Simulation summary

compound & case & theory & remark & barrier for the whole wall to move one step (with oxygen staying in its cation tetrahedron) [mJ/m²] \\
\hline
180-degree domain wall lying in (010) in ferroelectric Pca21 HfO$_2$ & with the tetragonal pattern reversed and the polar layers in register, which is locally Pbca, strained across the polar axis by -1.5% along a and 0% along b & DFT (PBEsol) & not checked against measurements; a lower form on the path isn't counted & 499.1 \\